First-principles data

Task: estimate the r²SCAN+rVV10 result for P42/mnm MgSb2O6(100) on P213 RuSi(100).
Answer: W_sep 2.51 J/m², shortest interatomic distance across the interface 1.65 Å and interface dipole Δ 1.18 eV

Q: What does r²SCAN+rVV10 give for P-6m2 WC(10-10) on I23 Bi12GeO20(110)?
A: The shortest interatomic distance across the interface is 2.61 Å and the interface dipole Δ is 0.347 eV.

Q: What does r²SCAN+rVV10 give for the Cu(111)/K-terminated KMgF3(001) interface (remark: this method failed a lab check: a work of adhesion's change between two substrates)?
A: The W_sep is 0.320 J/m², the adhesion work (no more than twice the surface energy of the metal) is 0.318 J/m² and the contact angle θ is 146 deg.

Q: What does r²SCAN+rVV10 give for Amm2 KNbO3(100) on Pmc21 InGaN2(100) [wurtzite (11-20)]?
A: The W_sep is 0.803 J/m², the shortest interatomic distance across the interface is 1.99 Å and the interface dipole Δ is -3.24 eV.